DFT results

Compound & System & Method & Remark & Rise of the departing fragment at 13.3 fs [Å] & Rise of the departing fragment at 26.8 fs [Å] & Rise of the departing fragment at 43.3 fs [Å] & Rise of the departing fragment at 62.8 fs [Å] & Rise of the departing fragment at 86.8 fs [Å] & Rise of the departing fragment at 119.8 fs [Å] \\
\hline
bare m-HfO2(-111) surface with HF added (0.8 per nm²) & recoil ejection of HfF from the surface, outward-normal kick to the whole HfF group incl. shared ligands, 6 Hf-O and 1 F-Hf bonds to the surface, Hf 1.71 Å below the highest atom, 1.31 nm² cell, 0 K, one trajectory, 16.88 eV recoil, departing fragment = kicked atoms plus ligands that stayed on them, minus any that broke away & r²SCAN molecular dynamics & may be off, as the trajectory didn't conserve energy well & 0.53 & 1.01 & 1.53 & 2.03 & 2.50 & 3.02 \\